Calculations on TiNi2Pt in P4/mmm, tetragonal ((001)-plane biaxial strain: +1.5%) with PBEsol+DMFT yield a calculated band-gap energy of 0.0 eV.
Calculations on NiZnCl6 in R-3, rhombohedral with SCAN+rVV10 yield a calculated band-gap energy of 0.6 eV.
Calculations on Li5NBr2 in Immm, orthorhombic ((001)-plane biaxial strain: +1.5%) with DD-RSH-CAM yield a calculated band-gap energy of 4.3 eV.
With WC, we obtain for RbPbRhF6 in F-43m, cubic a calculated band-gap energy of 1.8 eV.
Calculations on Co3PdGe4 in C2/m with r2SCAN+rVV10 yield a calculated band-gap energy of 0.0 eV.
Calculations on MnPd5Sb in P4/mmm with DFT-HSE06 yield a calculated band-gap energy of 0.0 eV.
Calculations on Ca4SbBr5 in C2/m with DD-RSH-CAM+SOC yield a calculated band-gap energy of 3.1 eV.
With DFT-r2SCAN, we obtain for CBrN in Pmmn a calculated band-gap energy of 5.5 eV.
Calculations on SiSSe in P21/c, monoclinic (uniaxially strained by +2% along [001], zero transverse strain) with HSE06+D3 yield a calculated band-gap energy of 3.9 eV.
With revM06, we obtain for NaCd2InS4 in I-42m, tetragonal (constrained to the AgCd2InS4 lattice) a calculated band-gap energy of 4.2 eV.
Calculations on Sn5S7 in P-3m1, trigonal ((0001)-plane biaxial strain: +1.6%) with DFT (LDA) yield a calculated band-gap energy of 0.0 eV.
Calculations on CdTe in P6422 with vdW-DF2 yield a calculated band-gap energy of 0.0 eV. In the lab, CdTe (phase not stated) shows a band gap of 1.5 eV (rounded value).
With DFT-PBEsol, we obtain for Pd5Si in Amm2 (on the lattice of Cu5Si) a calculated band-gap energy of 0.0 eV.
Calculations on cotunnite hafnia (uniaxially strained by +2% along [010]) with DFT-HSE06 yield a calculated band-gap energy of 5.2 eV. Experimentally, unstrained HfO2 (monoclinic, P21/c) has a band gap of 5.7 eV.
Calculations on W2Ru5Ni in Amm2 (+1% biaxial strain in the (001) plane) with DFT-HSE06 yield a calculated band-gap energy of 0.0 eV.
Calculations on Rb4ZnCdPbSn in Cm, monoclinic with DFT-r2SCAN yield a calculated band-gap energy of 0.5 eV.